Compound; Symmetry; Theory; States at the Fermi level [per eV per atom]
Ti2TaW; Imma; r²SCAN; 1.29
Sr2Rh12Si7; P-6; r²SCAN; 0.48
Y3MgPd3; Cmcm; r²SCAN; 0.66
SrPt4Sn12; Im-3; r²SCAN; 0.45
ThNi2Zn; R-3m; r²SCAN; 0.50
La4Ag3Sn; I4/mmm; r²SCAN; 0.88
Nd2Co3Ga9; Cmcm; r²SCAN; 0.40
V4Ni2C; Fd-3m; r²SCAN; 0.25